{"compound": "NbRh", "space_group": "Pmma", "system": "(110) surface, 7.8 Å film", "method": "r²SCAN+rVV10", "vacuum work function [eV]": 4.09}
{"compound": "LaNRh₂Si₂(100) surface", "space_group": "I4/mmm, #139", "system": "8.0 Å film", "method": "WC", "vacuum work function [eV]": 3.75}
{"compound": "SiO2", "space_group": "Pnnm", "method": "DD-RSH-CAM", "computed largest gap near E_F [eV]": 11.10, "computed electronic gap between occupied and empty levels [eV]": 11.10, "observed": "SiO2 (amorphous): band gap = 8.9 eV (approximate)"}
{"compound": "AuFe₂Pd₅", "space_group": "Pbam, #55", "system": "neutral gold-on-palladium antisite (site 3 of 3), 32-atom cell", "method": "GGA-PBEsol", "mean radial shift ⟨Δr⟩ of the defect's first neighbours (negative if inward) [Å]": 0.024, "largest host-atom relaxation distance [Å]": 0.046}